TaTi4Pt3 (space group Cmmm); PBEsol; mean atomic volume 16 Å³/atom
V5S4 (space group I4/m); LDA; DOS near EF (about ±0.4 eV) 0.661 states/eV per atom
rhombohedral B2Ga3P5 (space group No. 160), neutral V_Ga (site 1 of 3), 30-atom cell, from the pure elements; PBEsol; energy of formation 2.4 eV
cubic F6NbV (space group No. 225), Zr_Nb, 1 in 4; PBEsol (remark: not the ground state); ΔE_sub -3.7 eV
monoclinic Al2N6ScY3 (space group No. 12); PBEsol; Debye temperature from elastic wave velocities 653.2 K
rhombohedral FeNi6 (space group No. 148), (10-11) facet, 4.1 Å film; r2SCAN; surface energy γ 2.6 J m⁻²
Zr3O (space group P6322), F substituting for O, 1 in 6; HSE06; DOS near EF (about ±0.4 eV) 0.463 states/eV per atom
triclinic Cu13Pt2 (space group No. 2), (100) facet, 10.6 Å film; rev-vdW-DF2; DOS near EF (about ±0.2 eV) 0.353 states/eV per atom
LiGaMn2O6 (space group R3), neutral O vacancy (site 1 of 2), 40-atom cell, from the pure elements; r2SCAN; energy of formation 3.8 eV
trigonal barium nitride hydride (space group No. 164), As_N, 1 in 9; HSE06; theoretical width of the largest electronic gap close to EF 2.395 eV; theoretical gap between the highest occupied and lowest unoccupied levels 2.395 eV
AuCaSb, film, in (10-10) orientation,, about 8 Å thick, with Hg for the outermost Au; N12-SX (remark: doubtful: this k-mesh is coarse for a metal); workfunction 4.4 eV
monoclinic HgMg2SSe3Zn (space group No. 6); MACE-MPA-0 (machine-learned potential); Hill shear modulus 17.10 GPa; Hill-averaged Young's modulus 45.84 GPa; maximum zone-centre vibrational frequency of the computational cell 305.8 1/cm; mixing enthalpy with respect to Pm Mg3HgSSe3 and Pm Zn3HgSSe3 -11.34 meV per atom; isotropic Poisson ratio (VRH) 0.340; longitudinal sound speed in the polycrystalline material 3.912 km s⁻¹
BaNiF4 (space group Cmc21), (010) surface, 14.4 Å film; HSE06; IP 8.1 eV
tetragonal Sr4Zn (space group No. 139), neutral Zn_i, 25-atom cell; r2SCAN+rVV10; DOS near EF (about ±0.4 eV) 1.005 states/eV per atom
triclinic In2MgSSeTe2 (space group No. 1); r2SCAN; mean atomic volume 32 Å³/atom
IrMgSc2, film, in (110) orientation,, about 9 Å thick (on the ordered crystal's own axes), with Co for the outermost Ir; HISS; workfunction 3.6 eV
tetragonal CrGe2Ti2 (space group No. 127), Ta_Ti, 1 in 12; r2SCAN; cell parameter a 6.425 Å; c-axis lattice parameter 3.609 Å; mean dopant–neighbour distance over the 6 closest atoms 2.663 Å; change in average atomic volume 0.267 %
hexagonal Pt3Zr5 (space group No. 193), Nb_Zr (8-fold site), 1 in 20; r2SCAN+rVV10+SOC (remark: doubtful: it includes the strain energy of another functional's geometry); ΔE_sub 0.2 eV
orthorhombic K4PbSnZn2 (space group No. 38); PBEsol; theoretical band-gap energy 0.2 eV
TiNbAlN (space group P-6m2), neutral Ti vacancy, 32-atom cell; r2SCAN; DOS near EF (about ±0.4 eV) 0.429 states/eV per atom
cubic GaMn2Mo (space group No. 225), (110) facet, 8.2 Å film; r2SCAN (remark: doubtful); average nearest-neighbor distance 2.602 Å; vertical distance between the film's topmost and bottommost nuclei 6.694 Å; separation of the closest pair of atoms 2.537 Å
VPd6Cu5 (space group C2/m), Ag substituting for Cu (site 3 of 3), 1 in 15; BEEF-vdW; DOS near EF (about ±0.4 eV) 0.653 states/eV per atom
Ta4CrMo5C4N6 (space group P3m1), close pair; r2SCAN; DOS near EF (about ±0.4 eV) 0.183 states/eV per atom; spin polarization near EF 19.44 %; total magnetic moment per cell 2.316 μ_B; maximum site-projected spin moment 2.152 μ_B
orthorhombic AlAs4In7P4 (space group No. 35), neutral V_As (next to 4 In), 32-atom cell, from the pure elements; PET-OMAD-S+D3(BJ) (machine-learned potential); energy of formation 2.2 eV
tetragonal Sb5Sc8Sn (space group No. 82), As_Sb (site 1 of 2), 1 in 10; HSE06; DOS near EF (about ±0.4 eV) 0.797 states/eV per atom
monoclinic As2NbSe2Ta (space group No. 15); AM05 (remark: doubtful: it includes the strain energy of another functional's geometry); mixing enthalpy with respect to Immm TaAsSe and Immm NbAsSe -1.683 meV per atom
cubic Ag2InTm (space group No. 225), (110) facet, 9.7 Å film; PBEsol (remark: doubtful); spin polarization near EF -79.61 %
HgTl4S2 (space group P-1), (100) surface, 7.8 Å film; r2SCAN; theoretical smallest direct gap 1.298 eV
tetragonal BaCuPS4 (space group No. 82); PBEsol; Hill shear modulus 11.13 GPa; Hill-averaged Young's modulus 30.23 GPa; single-crystal elastic constant C11 68.54 GPa; single-crystal elastic constant C12 26.81 GPa; single-crystal elastic constant C13 30.75 GPa
hexagonal Au2Cu3In (space group No. 189), (10-10) facet, 12.7 Å film; PBEsol; workfunction 4.9 eV
hexagonal Ag3Mg3Pd2 (space group No. 189), (10-10) facet, 12.6 Å film; HSE06 (remark: doubtful: it includes the strain energy of another functional's geometry); surface energy γ 1.2 J m⁻²
hexagonal Ni2SnZr (space group No. 194), (10-10) facet, 7.3 Å film; r2SCAN; surface energy γ 2.2 J m⁻²